Computed values

[HSE06+D3] In2TiF6 (P-3m1, #164): computed smallest direct band-gap energy E_g,dir = 4.72 eV, volumetric mass density = 4.06 g cm⁻³, formation energy ΔE_cp relative to the most competing phases = 3 meV atom⁻¹
[HSE06+D3] CdGaAsS (R3m): computed smallest direct band-gap energy E_g,dir = 1.60 eV, volumetric mass density = 5.19 g cm⁻³, formation energy ΔE_cp relative to the most competing phases = 12 meV atom⁻¹
[HSE06 hybrid DFT] CdZnTe2 (I-42d): computed smallest direct band-gap energy E_g,dir = 1.81 eV
[HSE06 hybrid DFT] CuGaTeS (Cc, #9): computed smallest direct band-gap energy E_g,dir = 1.65 eV, bandgap calculated with spin–orbit coupling (SOC) = 1.57 eV, volumetric mass density = 5.30 g cm⁻³, formation energy ΔE_cp relative to the most competing phases = 39 meV atom⁻¹
[HSE06 hybrid DFT] Rb2Pb4O7 (P-1, #2): computed smallest direct band-gap energy E_g,dir = 2.12 eV, volumetric mass density = 7.34 g cm⁻³, formation energy ΔE_cp relative to the most competing phases = -11 meV atom⁻¹
[HSE06 hybrid DFT] hexagonal perovskite Ba5Ta4O15: computed smallest direct band-gap energy E_g,dir = 4.67 eV, volumetric mass density = 7.96 g cm⁻³, formation energy ΔE_cp relative to the most competing phases = -22 meV atom⁻¹
[HSE06 hybrid DFT] ZnPt3O6 (Cmmm, #65): computed smallest direct band-gap energy E_g,dir = 1.28 eV
[HSE06 hybrid DFT] rodolicoite (FePO4): computed smallest direct band-gap energy E_g,dir = 4.22 eV
[HSE06 hybrid DFT] ordered CdSe0.8S0.2 (P3m1, #156): computed smallest direct band-gap energy E_g,dir = 1.57 eV
[r2SCANh] BaHgS2 (Pmc21, #26): computed smallest direct band-gap energy E_g,dir = 2.05 eV, bandgap calculated with spin–orbit coupling (SOC) = 1.99 eV, volumetric mass density = 5.88 g cm⁻³, formation energy ΔE_cp relative to the most competing phases = -32 meV atom⁻¹ [experiment: density = 5.92 g/cm³ (measured density)]
[HSE06 hybrid DFT] TlCoF5 (C2/c): computed smallest direct band-gap energy E_g,dir = 1.74 eV
[HSE06 hybrid DFT] Ba3SiO5 (I4/mcm, #140): computed smallest direct band-gap energy E_g,dir = 5.04 eV
[HSE06 hybrid DFT] ordered Mg0.25Cd0.5Zn0.25S (I-4, #82): computed smallest direct band-gap energy E_g,dir = 2.94 eV, bandgap calculated with spin–orbit coupling (SOC) = 2.93 eV
[HSE06 hybrid DFT] CuMnGaSe3 (Cc, #9): computed smallest direct band-gap energy E_g,dir = 1.69 eV, bandgap calculated with spin–orbit coupling (SOC) = 1.67 eV
[HSE06 hybrid DFT] Ga2GeTe (I-42d): computed smallest direct band-gap energy E_g,dir = 0.96 eV, bandgap calculated with spin–orbit coupling (SOC) = 0.77 eV, volumetric mass density = 5.27 g cm⁻³, formation energy ΔE_cp relative to the most competing phases = -18 meV atom⁻¹
[HSE06 hybrid DFT] CaIn2O4 (Fd-3m, #227): computed smallest direct band-gap energy E_g,dir = 3.57 eV [experiment: CaIn2O4 (Pnma): band gap = 3.2 eV (powder, approximate, RuO2-loaded photocatalyst)]